Calculated properties

1. ordered Sr₀.₅Ca₀.₅FeAsF (P4mm): r²SCAN magnetization M 0.00 μ_B/atom
2. Mo-Cr-Ni compound MoCrNi₂ (P4/mmm): r²SCAN magnetization M 0.40 μ_B/atom
3. BiMn2PtO8 (Cmmm): r2SCAN+U magnetization M 0.58 μ_B/atom
4. Cr2Cu2As3O (P4/nmm): r2SCAN+rVV10 magnetization M 0.00 μ_B/atom
5. francium lanthanum manganese selenide (FrLaMnSe₃) (Cmcm): r2SCAN+rVV10 magnetization M 0.00 μ_B/atom
6. titanium cobalt carbide (Ti₄CoC₂) (Cmcm): r²SCAN magnetization M 0.00 μ_B/atom
7. CsFe₄HC₁₃O₁₃ (Cc): r2SCAN+rVV10 magnetization M 0.00 μ_B/atom
8. Ti6MnCu (I4/mmm): r²SCAN magnetization M 0.00 μ_B/atom
9. NiPtZn (Cm): r²SCAN magnetization M 0.21 μ_B/atom
10. Mn-Pd-Pt compound Mn₂Pd₃Pt₄ (C2/m): r²SCAN magnetization M 0.00 μ_B/atom
11. lithium calcium americium oxide (Li₆CaAmO₆) (P3̄1c): r²SCAN magnetization M 0.36 μ_B/atom
12. Hf2Co2Ir2ZnIn (P-4m2): r²SCAN magnetization M 0.00 μ_B/atom